Computed values

[r2SCAN] BaO (P4/nmm), on the lattice of PbO: hole mass (harmonic mean over directions) = 1.501 m_e
[PBE+D3(BJ)] ordered GaTe0.25Se0.5S0.25 (P3m1, No. 156), -0.5% axial strain in the [11-20] direction: hole mass (harmonic mean over directions) = 0.257 m_e, energy relative to the unstrained cell = 0.192 meV/atom, uniaxial stress, positive in tension = -0.411 GPa
[PBE] BaSrTi2O6 (Pmm2) (remark: doubtful): hole mass (harmonic mean over directions) = 1.191 m_e
[PBEsol] ZrO2 (P42/nmc), at 8 GPa (remark: doubtful): hole mass (harmonic mean over directions) = 1.096 m_e
[PBE+D3(BJ)] Ga4Te2SeS (P3m1) (remark: doubtful: the gap is so narrow that the bands may be inverted): hole mass (harmonic mean over directions) = 0.254 m_e
[PBE+D3(BJ)] InGaAlP3 (Cm, No. 8): hole mass (harmonic mean over directions) = 0.249 m_e
[PBE] MgZnPI (P3m1, No. 156) (remark: doubtful): hole mass (harmonic mean over directions) = 0.521 m_e
[LDA] PbSiN2 (P3m1): hole mass (harmonic mean over directions) = 0.425 m_e
[PBEsol] LaFeSc2O6 (I-42m, No. 121) (remark: not the ground state): hole mass (harmonic mean over directions) = 0.925 m_e, largest spin moment on one atom = 3.901 μB
[GLLB-SC] Si2As3PO14 (P1, No. 1), +2% biaxial strain parallel to (001): hole mass (harmonic mean over directions) = 2.705 m_e
[r2SCAN] InAlO3 (R32) (remark: doubtful): hole mass (harmonic mean over directions) = 1.752 m_e
[PBEsol] LiNbS3 (C2/m, No. 12): hole mass (harmonic mean over directions) = 0.351 m_e
[r2SCAN] C (Ia-3, No. 206), +1.2% biaxial strain parallel to (110): hole mass (harmonic mean over directions) = 0.450 m_e, energy relative to the unstrained cell = 5.407 meV/atom, mean in-plane stress, positive in tension = 13.01 GPa; vs lab value: unstrained C (diamond, Fd-3m): hole mass 1.1 m_e (300 K)
[PBE] LiAgH2O2 (Pma2, No. 28), at 6 GPa: hole mass (harmonic mean over directions) = 1.418 m_e
[PBE] BaCeO2F2 (R3m, No. 160), -0.5% biaxial strain parallel to (10-10) (remark: doubtful): hole mass (harmonic mean over directions) = 9.033 m_e
[vdW-DF-C09] ordered Sn0.25Si0.5Ge0.25O2 (P1, No. 1) (remark: doubtful): hole mass (harmonic mean over directions) = 3.123 m_e
[revPBE] CaCdSSe (Pmm2, No. 25) (remark: doubtful): hole mass (harmonic mean over directions) = 2.622 m_e
[r2SCAN] 8H-SiC, [0001] axis strained by -4.5%, remaining dimensions unchanged: hole mass (harmonic mean over directions) = 0.520 m_e, energy relative to the unstrained cell = 40.07 meV/atom, uniaxial stress, positive in tension = -28.43 GPa; vs lab value: unstrained SiC (α, hexagonal, P63mc): hole mass 1 m_e
[GFN1-xTB (tight binding)] ordered Mo0.5W0.5S2 (P-6m2, No. 187) (remark: doubtful: it relaxed to a cell whose proportions differ from the given one's by over 8%): hole mass (harmonic mean over directions) = 0.727 m_e
[mBJ] In2SeS (Pmn21): hole mass (harmonic mean over directions) = 0.686 m_e
[rSCAN] CsPbI3 (I4/mcm), +3.6% uniaxial strain along [100], other dimensions held: hole mass (harmonic mean over directions) = 0.210 m_e
[mBJ] ordered PbHf0.5Ti0.5O3 (Fm-3m, No. 225), +1% biaxial strain parallel to (001): hole mass (harmonic mean over directions) = 0.545 m_e
[r2SCAN+rVV10] CdGeO2 (P4mm, No. 99), at 1 GPa: hole mass (harmonic mean over directions) = 0.911 m_e
[PBEsol] GeSi2O6 (C2, No. 5), ε_biax = +2.4% in the (001) plane, all other strains zero (remark: doubtful): hole mass (harmonic mean over directions) = 3.457 m_e
[vdW-DF-cx] MgZn5Se3Te3 (P3m1, No. 156), +1.12% shear, axes [11-20] and [0001] (remark: doubtful: the differences between the cells may be largely numerical noise or rounding): hole mass (harmonic mean over directions) = 0.257 m_e
[LDA] KMgYN2 (P-4m2): hole mass (harmonic mean over directions) = 2.111 m_e, shear modulus (Hill average) = 19.11 GPa, Young's modulus (Hill average) = 50.14 GPa, elastic constant C11 = 110.3 GPa, elastic constant C12 = 65.78 GPa
[PBE] ordered Ge0.5Sn2.5N4 (Pm, No. 6) (remark: doubtful: the gap is so narrow that the bands may be inverted): hole mass (harmonic mean over directions) = 2.608 m_e
[LDA] HfZr2O6 (P-3m1): hole mass (harmonic mean over directions) = 0.697 m_e
[PBE+D3(BJ)] InGaSe2 (P63mc): hole mass (harmonic mean over directions) = 0.144 m_e, shear modulus (Hill average) = 16.54 GPa, Young's modulus (Hill average) = 41.72 GPa, elastic constant C11 = 75.42 GPa, elastic constant C12 = 22.47 GPa
[PBEsol] ferroelectric LiNbO3: hole mass (harmonic mean over directions) = 1.853 m_e
[PBE+D3(BJ)] ordered W0.75Mo0.25S0.5Se1.5 (P3m1, No. 156), [11-20] axis strained by +2.4%, remaining dimensions unchanged: hole mass (harmonic mean over directions) = 0.921 m_e, energy relative to the unstrained cell = 6.449 meV/atom, uniaxial stress, positive in tension = 4.577 GPa
[LDA] Sc2Ge2Te5 (P-3m1): hole mass (harmonic mean over directions) = 0.514 m_e